DFT results

Within PET-MAD-S 1.6 (machine-learned potential), Cd substituting for Ga (site 3 of 3) in Ca2Zn3Ga4Si [C222] (1 in 12) is found to have an energy of substitution of 0.54 eV.
An Al atom occupying an In lattice site in In2PtY6 [No. 189] (sublattice concentration 1/6) was studied in r2SCAN, where its energy of substitution equals 0.55 eV.
A Pb atom occupying an In lattice site in ordered Mg2.5Zn0.5In [No. 12] (sublattice concentration 1/8) was studied in r2SCAN, where its energy of substitution equals 0.23 eV.
Within AM05, P substituting for Se (site 2 of 2) in Pb8SSe6Te [Cmmm] (1 in 12) (remark: doubtful: it includes the strain energy of another functional's geometry) is found to have an energy of substitution of 1.95 eV.